DFT results

compound, symmetry, case, functional, remark, result
Pb-doped monoclinic ZrO₂ (P21/c) with Pb on 6.25% of cation sites and charge-compensating vacancies on 3.12% of O sites, -, "0 GPa, Zr₃₀Pb₂O₆₂ quasirandom supercell, single configuration", r2SCAN+rVV10, not checked against measurements, "Hill-averaged bulk modulus 176 GPa; Hill average of the shear modulus, μ_H 78 GPa"
(001) TiO₂/ZrO₂ SL (anatase), -, "2 + 2 cation planes per period, cell relaxed to zero stress, P21/m", r2SCAN+rVV10, not checked against measurements, proportion of the valence band edge derived from oxygen states 0.96; Ti contribution to the conduction band minimum 0.91; O contribution to the conduction band minimum 0.08
"bare Ge(100), with buckled dimers (p(2×2))", -, "reaction GeH4 → GeH3* + H*, 1.28 nm² cell", r2SCAN+rVV10, this method missed its lab check on barriers; a lower path may exist, activation energy E_a referenced to the adsorbed state 0.63 eV; E_TS relative to the separated reactants 0.23 eV
an isolated pair of neutral Cu and Ta atoms, -, "lowest electronic state found, relative to the separate atoms", scalar-relativistic r2SCAN, not checked against measurements, interaction energy ΔE_int at 0.35 Å 7516.6 eV; interaction energy ΔE_int at 0.4 Å 5054.1 eV; interaction energy ΔE_int at 0.45 Å 3520.8 eV; interaction energy ΔE_int at 0.5 Å 2520.9 eV; interaction energy ΔE_int at 0.6 Å 1346.3 eV; interaction energy ΔE_int at 0.7 Å 727.5 eV
clean tungsten (110) surface, -, "reaction Ta(NMe2)5 → Ta(NMe2)4* + NMe2* (Ta(NMe2)5 = pentakis(dimethylamido)tantalum) at a full inhibitor layer of bis(dimethylamino)dimethylsilane (bound by SiMe2(NMe2)2 → SiC4H12N* + C2H6N*; 1.3 per nm²), less one molecule per cell,, 1.48 nm² surface unit cell", r2SCAN+rVV10, -, d(Ta–N) of the reacting pair at the TS 2.98 Å; d(N–W) of the reacting pair at the TS 2.15 Å
4H-silicon carbide, -, "F–F complex (Fᵢ–F_{C}), 4H polytype, charge +1, spin 1/2, on the quasi-cubic site of C, about C1 symmetry, nucleus: Si with 1 F at 1.80 Å and 3 C at 1.83 to 1.85 Å, 3.63 Å from the atom with the most spin", DFT-HSE06, probably depends on the cell's size, spin density integrated over the atom's Voronoi cell 0.125 electrons; integrated s spin density inside the atomic PAW sphere 0.005 electrons; p-orbital spin population in the atom's PAW sphere 0.054 electrons; d-orbital spin population in the atom's PAW sphere 0.003 electrons
the gas-phase dissociative electron attachment e⁻ + SiH2BrI → SiH2Br + I⁻, -, -, CCSD(T)//ωB97X-D3(BJ), not checked against measurements, minimum energy thermochemically required for the reaction at 0 K 0.14 eV
rock-salt magnesium oxide, -, "Mg-site Y (YMg), net charge +1 e", DFT-HSE06, -, isotropic on-site force constant of Y 24.0 eV/Å²
gas-phase dissociative ionization e⁻ + Al(O)Me → AlMe + O⁺ + 2 e⁻, -, -, B2GP-PLYP-D3(BJ)//ωB97X-D3(BJ), not checked against measurements, minimum energy thermochemically required for the reaction at 0 K 18.92 eV
gaseous tetrakis(dimethylamido)titanium (Ti(NMe2)4), -, "Ti atom (bonded to 4 N), isolated molecular species", r2SCAN ΔSCF on r2SCAN+rVV10 geometries, less sure for a transition metal in a compound, Ti 2p3/2 binding energy shift relative to Ti bonded to 4 Cl in gas-phase TiCl₄ -4.39 eV; Ti 2p3/2 initial-state shift vs. Ti bound to 4 Cl in TiCl₄(g) -3.88 eV; final-state contribution to the Ti 2p3/2 core-level shift relative to Ti bonded to 4 Cl in gas-phase TiCl₄ -0.51 eV
gaseous Mo(EtCp)2H2, -, -, PBE0-D3(BJ), -, μ 0.93 D; energy of the highest occupied molecular orbital -4.85 eV; calculated HOMO-LUMO energy gap 4.59 eV; ZPVE 783.4 kJ/mol; S⦵(298 K) 498 J/(mol K); harmonic wavenumber of the strongest infrared band 3029 cm^-1
reaction 4 MoOCl3(g) → Mo(s) + 3 MoCl4(g) + 2 O2(g), -, -, ωB97M-V with measured sublimation enthalpies, this method missed its lab check, reaction enthalpy ΔH at T = 298 K 7.99 eV
Ru₂Al₃, I4/mmm, interstitial N diffusion, DFT-r2SCAN, not checked against measurements; reaching this path from the most stable site may cost more, classical energy barrier to three-dimensional migration (no ZPE) 2.58 eV; ZPE-corrected migration barrier for 3D diffusion 2.55 eV
reduced-density amorphous InGaZnO₄ (ρ = 5.53 g cm⁻³), -, "O atom (bonded to 3 In and 1 Ga; 2.39 Å from the defect) at an O vacancy (charge +2; the missing O was bonded to 3 In and 1 Ga; nearest metals Ga at 2.1 Å, In at 2.3 Å, In at 2.6 Å, In at 2.6 Å and Ga at 3.3 Å)", LAK on r2SCAN geometries, such values missed their lab check; a learned potential made the glass; includes a lasting rearrangement of the glass, C_Q(¹⁷O) 1.13 MHz
"2L α-In₂Se₃ (tetrahedral sides inward, AcBbA/BcCaB → AcBbA/CaAbC sliding)", -, "biaxial strain ε = -4%, site order: bottom to top, uppercase = anion", DFT (LDA), "not checked against measurements; a layer's own planes slip at some shifts, so it may keep its form only by symmetry; the LDA lacks long-range dispersion", binding energy per area between adjacent layers 9.72 meV/Å²
adlayer of Me-amd on Si-terminated MnP-type RhSi(011) (axes b < a < c), -, "1.58 nm² cell, Me-amd: N,N'-dimethylacetamidinate", rev-vdW-DF2, not checked against measurements, "mean formation energy per adsorbate at 0.6 per nm², referenced to CH₄(g), NH₃(g) and H₂(g) 2.61 eV; mean formation energy per adsorbate at 1.3 per nm², referenced to CH₄(g), NH₃(g) and H₂(g) 2.69 eV; mean formation energy per adsorbate at 1.9 per nm², referenced to CH₄(g), NH₃(g) and H₂(g) 2.74 eV; mean formation energy per adsorbate at 2.5 per nm², referenced to CH₄(g), NH₃(g) and H₂(g) 2.82 eV; mean formation energy per adsorbate at 3.2 per nm², referenced to CH₄(g), NH₃(g) and H₂(g) 2.96 eV; mean formation energy per adsorbate at 3.8 per nm², referenced to CH₄(g), NH₃(g) and H₂(g) 3.23 eV"
"silylated SiO₂ (α-cristobalite, (101) face) with 2.4 –OSi(CH₃)₃ and 2.4 residual OH per nm²", -, "surface Si atom (bonded to O and 2 C, and to O of the adsorbate; 1.3 Å below the adsorbate-free surface's top heavy atom) beside reacted HCOOH (turned into C2H5O2 (with CH3 from the slab, on Si)), adsorption density 0.61 nm⁻²", r2SCAN+rVV10, one of several forms of this termination; other products may be lower, interatomic distance between bonded Si and O atoms 1.63 Å; shortest Si–C bond length 1.85 Å; longest Si–C bond 1.86 Å; d(Si–O_ads) 1.66 Å
defective TiO₂ (structure type α-PbO₂) with 1 O missing and 2 Ti substituted by La in 8 f.u., -, "lowest-energy configuration found, zero stress", DFT (LDA), the same calculation in r2SCAN+rVV10 missed its lab check; the rutile cell is probably only metastable; the rutile cell is partly reconstructed; the α-PbO2-type cell is probably only metastable; the α-PbO2-type cell is partly reconstructed; these methods wrongly put other TiO2 phases below rutile; the α-PbO2-type cell's phonons weren't tested, total energy referenced to the rutile polymorph -180.1 meV per formula unit
β-silicon nitride, -, "Si-on-N antisite defect (SiN), charge +2, spin 1/2, on the N site with 3 Si at a mean 1.73 Å, about C1 symmetry, nucleus: Si with 3 N at 1.68 to 1.70 Å and 1 Si at 2.33 Å, 2.33 Å from the atom with the most spin", DD-PBE0 on HSE06 geometries, -, spin density integrated over the atom's Voronoi cell 0.160 electrons
RuAl, Pm-3m, Ar trapped at a vacancy of Al, RPBE on rescaled r2SCAN geometries, "not checked against measurements; the small cell strains the interstitial, raising its energy; the lone vacancy reconstructs, with one Ru atom moved from its own site to a site of Al", log10 of the vacancy concentration per host atom required to trap 50% of the Ar at 100 °C -75.0; log10 of the vacancy concentration per host atom required to trap 50% of the Ar at 400 °C -41.5; log10 of the vacancy concentration per host atom required to trap 50% of the Ar at 800 °C -25.9
reaction Ti(CH3CH(CH3)O)4(NH3)* → Ti(CH3CH(CH3)O)4* + NH3* on N/Ti-terminated TiN(100), -, -, RPBE//rev-vdW-DF2, no saddle was found on the path; the top lies below the separated reactants or products, "activation energy along the proposed path, from the adsorbed reactant -0.10 eV"
amorphous In-Ga-Zn-O (In:Ga:Zn = 1:2:1), -, "O atom (bonded to 2 Ga and 1 Zn; 2.93 Å from the defect) at an O vacancy (charge +2; the missing O was bonded to 1 In, 2 Ga and 1 Zn; nearest metals Ga at 2.4 Å, Zn at 2.5 Å, In at 2.5 Å, Ga at 2.8 Å and Ga at 3.6 Å)", LAK on r2SCAN geometries, such values missed their lab check; a learned potential made the glass, C_Q(¹⁷O) 4.09 MHz
reaction Hf(N(CH3)2)(NH3)* → Hf(HN(CH3)2)(NH2)* on Hf/N-terminated HfN(100), -, -, harmonic transition-state theory on r2SCAN+rVV10//rev-vdW-DF2, the same calculation in rev-vdW-DF2 missed its lab check on barriers; the program warned about an electronic state; further bonds break past the saddle, "log10(k_1/s⁻¹), forward step, T = 200 °C 2.6; log10(k_1/s⁻¹), forward step, T = 300 °C 4.2; log10(k_1/s⁻¹), forward step, T = 400 °C 5.4; lg(k_rev/s⁻¹) at 300 °C 3.9"
vdW heterojunction of 1L SnS₂ on 1L H-MoTe₂ with antiparallel AbA-BaC stacking order, -, "site order bottom to top, uppercase = anion, coherently strained layers", DFT (LDA), not checked against measurements, VBM relative to the vacuum level above -5.458 eV; conduction band edge with respect to the vacuum level above the slab -5.275 eV
gas-phase dissociative ionization e⁻ + Mg(tBu)Cl → MgCl + tBu⁺ + 2 e⁻, -, -, ωB97M-V//ωB97X-D3(BJ), not checked against measurements, minimum energy thermochemically required for the reaction at 0 K 8.72 eV
gas-phase electron-impact dissociative ionization Hf(CF₃)Cl₃ + e⁻ → Hf(CF₃)Cl₂⁺ (rearranged) + Cl + 2e⁻, -, -, PBE0-D3(BJ)//ωB97X-D3(BJ), not checked against measurements, minimum energy thermochemically required for the reaction at 0 K 11.12 eV
"substrate-free ultrathin film of anatase-type TiO₂ (parent space group I41/amd, (101) orientation, 4 cation layers)", -, "2×1 in-plane cell, uptake of 4 HF per face per 39 Å²", one-shot HSE06 on r2SCAN+rVV10 orbitals and geometries, not checked against measurements; some molecules are loosely bound and turn easily; sensitive to the arrangement of H; the k-mesh can miss a band edge, ionisation energy I measured to the upper of the slab's two vacuum levels 9.54 eV; ionization potential (IP) at the face with the lower vacuum level 9.08 eV
Si2H6 adsorbed on Ir(111) precovered with 3.1 acac per nm², -, "1.61 nm² cell, acac: acetylacetonate", r2SCAN+rVV10//rev-vdW-DF2, the same calculation in rev-vdW-DF2 missed its lab check on clean surfaces; it may split as it lands; the layer has a lower arrangement that the search missed; the search may have missed a lower arrangement of the layer, adsorption energy E_ads (negative = bound) -0.35 eV
otherwise H-passivated Si(001)-2×1 surface with rebonded SB steps, -, "reaction SiHCl3(g) → SiCl3* + H* (dissociative adsorption) at two neighbouring rebonded atoms at a step's foot (bare Si and bare Si), surface cell area 4.73 nm²", transition-state theory on RPBE//r2SCAN+rVV10, r2SCAN+rVV10 missed its lab check on barriers, log10 of the rate in s⁻¹ per unoccupied site for gas-phase reactant at 1 Torr crossing the barrier at 400 °C -0.3; log10 of the rate in s⁻¹ per unoccupied site for gas-phase reactant at 1 Torr crossing the barrier at 600 °C 0.2; log10 of the rate in s⁻¹ per unoccupied site for gas-phase reactant at 1 Torr crossing the barrier at 800 °C 0.6; log10 of the rate in s⁻¹ per unoccupied site for gas-phase reactant at 1 Torr crossing the barrier at 1000 °C 0.9
reaction Al(acac)(CH3)2* → Al(CH3)2* + acac* on Al-terminated θ-CuAl2(001), -, acac: acetylacetonate, rev-vdW-DF2, -, "d(Al–O) at the transition state for the bond being cleaved 3.06 Å; magnitude of the imaginary frequency at the transition state in the rigid-slab approximation 40 cm^-1; q_ads(TS), net Bader charge -2.26 e; ZPE correction to E_a,fwd -0.04 eV"
gaseous SnCl2(NMe2)2, -, name: dichlorobis(dimethylamido)tin, binary-encounter-Bethe (BEB) theory on Hartree-Fock orbitals with an ωB97M-V threshold, not checked against measurements, "rate coefficient for ionization by electron impact (Maxwell–Boltzmann distribution, k_BT_e = 2 eV) 5.2e-16 m³/s; rate coefficient for ionization by electron impact (Maxwell–Boltzmann distribution, k_BT_e = 3 eV) 4.2e-15 m³/s; rate coefficient for ionization by electron impact (Maxwell–Boltzmann distribution, k_BT_e = 5 eV) 2.9e-14 m³/s; rate coefficient for ionization by electron impact (Maxwell–Boltzmann distribution, k_BT_e = 10 eV) 1.6e-13 m³/s"
clean Ru(0001) vs. amorphous SiO₂ with 4.1 OH/nm², -, "initial uptake of (benzene)(1,3-cyclohexadiene)ruthenium with no inhibitor, partial pressure of the precursor: 10 Pa", transition-state theory on optB88-vdW//r2SCAN+rVV10 (no better than guessing on published processes), "r2SCAN+rVV10 missed its lab check on sticking probabilities; first steps on ideal surfaces, not a film's selectivity; one patch of a glass that a learned potential made; the limits are for a further step that takes 1 s or no time; the slab has a lower form; this approach missed its lab check on selectivity; uptake on Ru(0001) may be too high; uptake on SiO2 may be too low", minimum log10 ratio of the uptake rate on Ru(0001) to that on SiO₂ at 150 °C 0.0; minimum log10 ratio of the uptake rate on Ru(0001) to that on SiO₂ at 250 °C 0.6; minimum log10 ratio of the uptake rate on Ru(0001) to that on SiO₂ at 350 °C 1.3; upper limit of the log10 uptake-rate ratio Ru(0001)/SiO₂ at 150 °C 1.1; upper limit of the log10 uptake-rate ratio Ru(0001)/SiO₂ at 250 °C 4.5; upper limit of the log10 uptake-rate ratio Ru(0001)/SiO₂ at 350 °C 6.9